Computed values

Within MS1, NaLiMgSe2 in P3m1, trigonal is found to have a computed minimum vertical band gap of 3.008 eV.
Pb4GeS3Se2 in I4mm, tetragonal was studied in HSE06 hybrid DFT, where its computed minimum vertical band gap equals 1.022 eV.
K2AgRhH6 in P-3m1, trigonal (lattice fixed to that of Rb2AgRhH6) was studied in OFR2, where its computed minimum vertical band gap equals 2.245 eV.
CsRbH2S2 in Pm, monoclinic (+1.5% equibiaxial strain in (100), other strain components zero) was studied in HSE06 hybrid DFT, where its computed minimum vertical band gap equals 4.071 eV.